Simulation summary

Within r²SCAN, EuTaO4 (space group P2/c, no. 13) is found to have a cell volume per atom of 12.7 Å^3/atom.
PbNbVO6 (space group P3) was studied in r²SCAN, where its in-plane (ab) electron effective mass equals 3.0 mₑ and its electron effective mass along the c axis equals 3.9 mₑ.
Tl6PbCl8 (space group R-3, no. 148) was studied in r2SCAN+rVV10, where its VB1–VB2 splitting equals 0.10 eV.
Within r2SCAN+rVV10, KMgPdCl6 (space group C2, no. 5) is found to have a cell volume per atom of 26.4 Å^3/atom.
K3Mn2Br5Cl2 (space group I4/mmm, no. 139) was studied in r2SCAN+U+rVV10 shifted to the HSE06 gap, where its index of refraction at 589 nm for light polarized perpendicular to the c-axis equals 1.81 and its nc(589 nm) equals 1.78.
Pd4Au5Bi (space group C2/m, no. 12) was studied in r²SCAN, where its cell volume per atom equals 18.3 Å^3/atom.
Ba2Ga2Al (space group C2/m, no. 12) was studied in r²SCAN, where its stiffness coefficient c44 equals 28.7 GPa, its stiffness coefficient c55 equals 12.7 GPa, its stiffness coefficient c66 equals 19.1 GPa, its stiffness coefficient c15 equals 6.1 GPa, its stiffness coefficient c25 equals -1.6 GPa and its stiffness coefficient c35 equals 6.3 GPa.
Sr2CaGe2N2 (space group P21/m, no. 11) was studied in r²SCAN, where its ħω_p equals 2.38 eV, its r.m.s. Fermi speed equals 5.68 ×10⁵ m/s, its figure of merit ρ0λ equals 49.4 ×10⁻¹⁶ Ω m², its lowest free-carrier plasma energy equals 0.50 eV, its largest principal value of ωp equals 4.03 eV and its product of resistivity and electron mean free path along the most favourable axis equals 17.2 ×10⁻¹⁶ Ω m².
Ag2InAl2 (space group P4/mbm) was studied in r²SCAN, where its mean Bader charge on silver atoms equals -0.85 e, its mean Bader charge on indium atoms equals 0.23 e and its mean Bader charge on aluminum atoms equals 0.74 e.
RbSi2O4(OH) (space group Pna21) was studied in r²SCAN, where its nearest-neighbour H–O distance equals 1.07 Å, its nearest-neighbour Si–O distance equals 1.58 Å and its nearest-neighbour Rb–O distance equals 2.91 Å.
SrYInBr6 (space group P-31c, no. 163) was studied in r2SCAN+rVV10, where its mean Bader charge on strontium atoms equals 1.59 e, its mean Bader charge on yttrium atoms equals 2.09 e, its mean Bader charge on indium atoms equals 0.78 e and its mean Bader charge on bromine atoms equals -0.74 e.
MnPdP (space group P4/nmm, no. 129) was studied in r²SCAN, where its logarithmic derivative of the magnetic moment with respect to volume equals 1.56 and its bulk modulus −V(∂P/∂V) equals 151 GPa.
Within r²SCAN, K3Ca2RhO6 (space group C2/m, no. 12) is found to have an electron DOS effective mass of 11 mₑ, an effective DOS Nc (T = 300 K) of 9.4e+20 per cm³, an energy separation to the next conduction band of the same spin of 0.00 eV, a hole mass of 9.2 mₑ, a m*_DOS,h of 13 mₑ and an effective density of states in the valence band at 300 K of 1.2e+21 per cm³.
Within r²SCAN, VFe6Sn (space group P4/mmm) is found to have a mean Bader charge on vanadium atoms of 0.89 e, a mean Bader charge on iron atoms of -0.13 e and a mean Bader charge on tin atoms of -0.10 e.
Within r²SCAN, MgZrAs2 (space group R-3m, no. 166) is found to have an optical absorption per unit volume of a small spherical particle in water between 400 and 700 nm of 14 μm²/μm³ and an optical absorption per unit volume of a small spherical particle in water between 700 and 1350 nm of 3.2 μm²/μm³.
Mn2CoIr9 (space group P4/mmm, no. 123) was studied in r²SCAN, where its Mn 3d contribution to N(EF) in states per eV per Mn atom equals 0.53, its Co 3d contribution to N(EF) in states per eV per Co atom equals 0.71 and its Ir 5d contribution to N(EF) in states per eV per Ir atom equals 0.83.
Within r²SCAN, Sc2IrPdIn4 (space group Amm2) is found to have a ħω_p of 3.71 eV, a r.m.s. Fermi speed of 4.59 ×10⁵ m/s, a figure of merit ρ0λ of 17.4 ×10⁻¹⁶ Ω m², a lowest free-carrier plasma energy of 3.08 eV, a largest principal value of ωp of 4.33 eV and a product of resistivity and electron mean free path along the most favourable axis of 13.4 ×10⁻¹⁶ Ω m².
KNaZrF6 (space group P-31c, no. 163) was studied in r²SCAN, where its mean Bader charge on potassium atoms equals 0.92 e, its mean Bader charge on sodium atoms equals 0.91 e, its mean Bader charge on zirconium atoms equals 2.86 e and its mean Bader charge on fluorine atoms equals -0.78 e.
Within r2SCAN+U shifted to the HSE06 gap, NiTiO3 (space group R3c) is found to have a direct optical absorption onset E_onset at 1 μm⁻¹ of 4.10 eV, a calculated absorption onset energy minus bandgap of 0.05 eV, a direct optical absorption onset E_onset at 10 μm⁻¹ of 4.21 eV, an α_direct at λ = 589 nm of 0.00 per μm and an ideal PCE at 0.5 μm absorber thickness (direct transitions only) of 0.0 %.
Within r²SCAN, Tl5IF8 (space group I-4, no. 82) is found to have an electron occupation of the 2p subshell per fluorine atom of 5.5 and an occupied F 2p band centre relative to the VBM of -3.44 eV.
ZrCo4Pt (space group F-43m, no. 216) was studied in r²SCAN, where its DOS(EF) (with SOC) equals 1.12 per eV per atom and its cohesive energy Ec including the spin-orbit interaction equals 5.19 eV atom⁻¹.
Within HSE, Zr2Se (space group P4/nmm, no. 129) is found to have a max. abs. magnetic moment per Zr atom (within atomic spheres) of 0.32 μ_B.
Sr6Ta2O11 (space group P1, no. 1) was studied in r²SCAN, where its effective mass of holes at 12° to the a-axis equals 4.0 mₑ and its effective mass of holes at 13° to the ac-plane normal equals 8.1 mₑ.
Within r2SCAN+U+rVV10 shifted to the HSE06 gap, C12H16I3KMnO15 (space group P1, no. 1) is found to have a long-wavelength refractive index of 1.81, an electronic dielectric constant of 3.28, an index of refraction at 589 nm of 1.90, a birefringence in the long-wavelength limit of 0.420, a birefringence at 589 nm of 0.589 and a direct optical absorption onset E_onset at 1 μm⁻¹ of 3.10 eV.